First-principles data

We ran Hartree-Fock on NaScTiPbO6 (space group R3, #146) (remark: doubtful: it includes the strain energy of another functional's geometry) and found that its mixing energy relative to NaScPb2O6 and NaScTi2O6 in the R3 structure is -4.644 meV per atom.